Simulation summary

SrV2O6 [C2/m]; HSE06; theoretical least direct gap: 4.58 eV
Na2HgO2 [I4/mmm]; r2SCAN; theoretical least direct gap: 2.18 eV
Cs2ZnSiTe4 [Imm2]; HSE06; theoretical least direct gap: 2.13 eV
KAlH2F2 [P4/mbm]; HSE06; theoretical least direct gap: 6.03 eV
Ta2Ni3S8 [Pbam]; HSE06; theoretical least direct gap: 1.25 eV
K3IF2 [P-3m1]; r2SCAN; theoretical least direct gap: 3.19 eV
CuI7 [P1]; HSE06; theoretical least direct gap: 1.34 eV
AcZn3N3 [P63/m]; HSE06; theoretical least direct gap: 1.49 eV; density: 7.14 g/cm³; energy above competing phases: 5 meV/atom
Ca4SbBr5 [C2/m]; HSE06; theoretical least direct gap: 2.06 eV
AuI2Cl [I4/mcm], no spin; r2SCAN+rVV10; theoretical least direct gap: 0.55 eV
GaS [C2/m]; HSE06; theoretical least direct gap: 3.00 eV [lab value: GaS (phase not stated): smallest direct gap 3.05 eV (single crystal, 77 K)]
ScIrTe [F-43m]; HSE06; theoretical least direct gap: 0.19 eV
NiSi5P4 [I-4]; HSE06; theoretical least direct gap: 1.37 eV
coccinite (HgI2); HSE06; theoretical least direct gap: 2.09 eV [lab value: band gap 2.13 eV (tetragonal, 300 K, direct)]
BaTi(PO4)2 [C2/m]; HSE06; theoretical least direct gap: 4.55 eV
Na4O(O2) [P2/m]; HSE06; theoretical least direct gap: 3.22 eV